{"formula": "bismuth trioxide", "sg": "Fd3̄m", "xc": "r2SCAN+D3(BJ)", "Poisson's ratio (Voigt–Reuss–Hill average)": 0.275}
{"formula": "YPdCd", "sg": "F4̄3m", "xc": "r²SCAN", "Poisson's ratio (Voigt–Reuss–Hill average)": 0.384, "speed of sound (longitudinal, polycrystalline) [km s⁻¹]": 3.811, "shear sound speed (polycrystalline) [km s⁻¹]": 1.654, "Debye temperature derived from elastic moduli [K]": 192.0}
{"formula": "hafnium oxysulfide", "sg": "P2₁3", "xc": "optB88-vdW", "Poisson's ratio (Voigt–Reuss–Hill average)": 0.322, "speed of sound (longitudinal, polycrystalline) [km s⁻¹]": 5.285, "shear sound speed (polycrystalline) [km s⁻¹]": 2.711, "Debye temperature derived from elastic moduli [K]": 363.4}
{"formula": "ScPtSb", "sg": "F4̄3m", "case": "same cell size and shape as ScNiSb", "xc": "PBE", "Poisson's ratio (Voigt–Reuss–Hill average)": 0.345, "speed of sound (longitudinal, polycrystalline) [km s⁻¹]": 5.288, "shear sound speed (polycrystalline) [km s⁻¹]": 2.573, "Debye temperature derived from elastic moduli [K]": 322.0}